Calculated properties

r²SCAN run on tetragonal NaBa₄Cd₃ in P4/mmm finished: net spin moment = 0.00 Bohr magnetons per atom
r²SCAN, from the optical spectrum run on rhombohedral Zr₃O in R32 finished: Drude plasma frequency = 1.70 eV
an optimally tuned hybrid (PBE-based) run on tetragonal MgCdGe₂As₄ in I4̄ finished: tuned short-range Hartree–Fock exchange fraction = 24.5 %, ⟨r²⟩ − ⟨r⟩² of the Wannier function used for tuning = 3.77 Å²
r²SCAN run on V4O7 in P-1, (112) surface finished: specific surface energy = 1.11 J/m2
r²SCAN run on monoclinic Hf₂Ta₂C₃ in C2/m finished: compression modulus = 231 GPa
Boltzmann equation in r²SCAN+U run on monoclinic CuV₅O₁₂ in C2 (remark: without scattering by spins) finished: ratio of maximum to minimum directional lattice thermal conductivity at 300 K from the Boltzmann transport equation with r2SCAN+U = 1.60, lattice thermal conductivity along the least conductive direction at 300 K (BTE, r2SCAN+U) = 1.07 W/mK, mean phonon thermal conductivity κph at 300 K calculated using r2SCAN with a Hubbard U correction = 1.30 W/mK
r²SCAN run on rhombohedral Cu₂Ni₃Se₈ in R3̄m finished: net spin moment = 0.00 Bohr magnetons per atom
r²SCAN+rVV10 run on monoclinic Ag₅SbS₄(100) surface in Cc finished: specific surface energy = 0.47 J/m2